DFT results

## tetragonal ordered Sn0.25Si0.25Ge0.5 (P-4m2, tetragonal)
PW91 results
remark: doubtful: it includes the strain energy of another functional's geometry
excess enthalpy over a mechanical mixture of F-43m SnGe and F-43m SiGe: 47.40 meV atom⁻¹